| compound | symmetry | method | magnetic moment [μ_B/atom] |
|---|---|---|---|
| SrCaO2 | R-3m | r2SCAN meta-GGA | 0.0 |
| ScZrMoAl3 | R-3m | DFT (PBEsol) | 0.0 |